Computed values

Within r²SCAN, hexagonal CaRu₂Ga₃ in P6/mmm is found to have a Drude plasma energy (mean over directions) of 3.832 eV, a Drude plasma energy (in the basal plane) of 2.740 eV, a Drude plasma energy (along c) of 5.388 eV, a resistivity times mean free path, ρλ (mean over directions) of 17.37 10⁻¹⁶ Ω m², a resistivity times mean free path, ρλ (in the basal plane) of 27.08 10⁻¹⁶ Ω m² and a resistivity times mean free path, ρλ (along c) of 10.12 10⁻¹⁶ Ω m².

tetragonal LaCoNiB₂ in I4̄m2 was studied in PBEsol, where its phonon-limited resistivity at 300 K equals 15.9 μΩ cm.

rutile titanium dioxide in P4₂/mnm was studied in LDA+U, where its lowest optical phonon at the zone centre (negative if imaginary) equals 134.8 cm⁻¹.

Within PBE0, GaPSSe3 in P1 is found to have a lowest optical phonon at the zone centre (negative if imaginary) of 57.74 cm⁻¹.

Within PBEsol, cubic WNi₃ in Pm3̄n is found to have a density of states within about 0.2 eV of the Fermi level of 0.251 states/eV per atom, a shear modulus (Hill average) of 57.41 GPa, a Young's modulus (Hill average) of 160.9 GPa, an elastic constant C11 of 503.6 GPa, an elastic constant C12 of 154.4 GPa and an elastic constant C44 of 20.99 GPa.

Sn3N4 in Pnma was studied in PBEsol, where its formation energy equals 0.23 eV per atom.

Within HSE12s+SOC, tetragonal Ba₄SbTe₂Cl in I4/mmm (constrained to the Sr₄SbTe₂Cl lattice) is found to have a theoretical band gap of 0.42 eV.

Within PBEsol, monoclinic CdZn₂SSe₂ in Cm ([100] axis strained uniaxially by +3%) is found to have a lowest optical phonon at the zone centre (negative if imaginary) of 53.30 cm⁻¹.

monoclinic LaYTl₂Te₃S in Pm was studied in r²SCAN, where its volume equals 34.9 Å³ per atom.

Within r²SCAN, monoclinic ordered In₂S₀.₅Se₀.₅ in C2/m (+2% (001) biaxial strain, out-of-plane dimension fixed) (remark: without LO-TO splitting) is found to have a highest zone-center phonon of 160 cm⁻¹.

orthorhombic TiNb₂Mo₃ in Cmm2 (biaxially strained by +2.4% in the (100) plane) was studied in LDA, where its density of states within about 0.2 eV of the Fermi level equals 1.085 states/eV per atom.

tetragonal ZrGaTl₂ in I4/mmm was studied in LDA, where its density of states within about 0.2 eV of the Fermi level equals 0.314 states/eV per atom and its mean Fermi velocity equals 7.274 10⁵ m/s.